First-principles data

Compound & Theory & Remark & E$_{seg}$ relative to the most stable bulk Ru site (negative = bound) [eV] \\
\hline
H diffusion along the (21-31) twin boundary in hcp Ru & r2SCAN meta-GGA & this method missed its lab check & -0.42 \\